Simulation summary

We ran PBE+U on MnO4TlY [P4/nmm, no. 129] and found that its largest atomic spin magnetic moment is 3.070 Bohr magnetons.